According to HSE06, substitutional nitrogen on the oxygen site in rutile GeO2 (charge 0, spin 1/2, about C2v symmetry, nucleus: O with 3 Ge at 1.88 to 1.92 Å, 2.69 Å from the atom with the most spin, mean of 4 alike) has a N_p↑ − N_p↓ in the atom's PAW sphere of 0.014 electrons. According to HSE06, a pair made of substitutional magnesium on the silicon site and substitutional fluorine on the oxygen site in α-quartz SiO2 [P3221] (charge 0, spin 1/2, about C1 symmetry, nucleus: O with 2 Si at 1.60 to 1.63 Å, 2.54 Å from the atom with the most spin) (remark: HSE06, which gave the structure, may spread the hole too far) has a N_p↑ − N_p↓ in the atom's PAW sphere of 0.043 electrons. At the HSE06 level, a vacant hafnium site in monoclinic HfO2 [P21/c] (charge -1, spin 1/2, about C1 symmetry, nucleus: O with 1 O at 1.32 Å and 2 Hf at 2.17 to 2.36 Å, 1.32 Å from the atom with the most spin) (remark: the state is in doubt) shows a N_p↑ − N_p↓ in the atom's PAW sphere of 0.246 electrons. At the HSE06 level, Co on Ga's site in InGaZnO4 [P2/m] (Ga and Zn ordered in rows, charge +1, spin 3/2, about Cs symmetry, nucleus: O with 1 Co at 1.84 Å, 1 Ga at 1.93 Å and 1 Zn at 2.04 Å, 1.84 Å from the atom with the most spin, mean of 2 alike) (remark: the ground state is unsure) shows a N_p↑ − N_p↓ in the atom's PAW sphere of 0.164 electrons. According to HSE06, an interstitial carbon atom in β-Si3N4 (charge +3, spin 1/2, about Cs symmetry, nucleus: N with 3 Si at 1.72 to 1.75 Å, 2.61 Å from the atom with the most spin) has a N_p↑ − N_p↓ in the atom's PAW sphere of 0.010 electrons. According to HSE06, a pair made of an interstitial hydrogen atom and substitutional magnesium on the gallium site in beta-Ga2O3 [C2/m] (charge +1, spin 1/2, on the Ga site with 6 O at a mean 2.00 Å, about C1 symmetry, nucleus: O with 2 Ga at 1.82 Å and 1 Mg at 1.97 Å, 2.83 Å from the atom with the most spin) has a N_p↑ − N_p↓ in the atom's PAW sphere of 0.028 electrons. According to HSE06, a pair made of a vacant oxygen site and substitutional nitrogen on the oxygen site in sapphire (Al2O3) (charge +2, spin 1/2, about C1 symmetry, nucleus: O with 4 Al at 1.83 to 2.03 Å, 2.78 Å from the atom with the most spin) has a N_p↑ − N_p↓ in the atom's PAW sphere of 0.025 electrons. According to HSE06, a zinc–oxygen divacancy in zincite (ZnO) (charge +2, spin 1, about Cs symmetry, nucleus: O with 3 Zn at 2.00 to 2.01 Å, with the most spin, mean of 2 alike) has a N_p↑ − N_p↓ in the atom's PAW sphere of 0.674 electrons. At the HSE06 level, substitutional copper on the titanium site in anatase TiO2 [I41/amd] (charge -1, spin 1, about D2d symmetry, nucleus: O with 2 Ti at 1.88 to 1.94 Å and 1 Cu at 1.96 Å, 1.96 Å from the atom with the most spin, mean of 4 alike) shows a N_p↑ − N_p↓ in the atom's PAW sphere of 0.102 electrons. According to HSE06, substitutional scandium on the indium site in bixbyite In2O3 [Ia-3] (charge +1, spin 1/2, on the In site with 6 O at a mean 2.19 Å, about C1 symmetry, nucleus: O with 4 In at 2.12 to 2.30 Å, 2.74 Å from the atom with the most spin) has a N_p↑ − N_p↓ in the atom's PAW sphere of 0.087 electrons. At the HSE06 level, substitutional copper on the silicon site in Si2N2O [Cmc21] (charge -1, spin 1, about C1 symmetry, nucleus: N with 2 Si at 1.68 to 1.69 Å and 1 Cu at 1.91 Å, 1.91 Å from the atom with the most spin) shows a N_p↑ − N_p↓ in the atom's PAW sphere of 0.161 electrons. According to HSE06, a pair made of a native oxygen interstitial and a native oxygen interstitial in ordered Hf0.5Zr0.5O2 [Pc] (polar orthorhombic phase, Hf and Zr in alternate (001) planes, charge +1, spin 1/2, about C1 symmetry, nucleus: O with 2 Hf at 2.04 to 2.15 Å and 1 Zr at 2.19 Å, 2.44 Å from the atom with the most spin) (remark: this charge is never the stable one) has a N_p↑ − N_p↓ in the atom's PAW sphere of 0.046 electrons. At the HSE06 level, N on Al's site in wurtzite AlN [P63mc] (charge -2, spin 1, about Cs symmetry, nucleus: N with 1 N at 1.33 Å, part of the defect and with the most spin) shows a N_p↑ − N_p↓ in the atom's PAW sphere of 0.945 electrons. According to HSE06, substitutional iron on the zirconium site in monoclinic ZrO2 [P21/c] (charge 0, spin 2, about C1 symmetry, nucleus: O with 1 Fe at 1.82 Å and 2 Zr at 2.15 to 2.20 Å, 1.82 Å from the atom with the most spin) (remark: the ground state is unsure) has a N_p↑ − N_p↓ in the atom's PAW sphere of 0.041 electrons.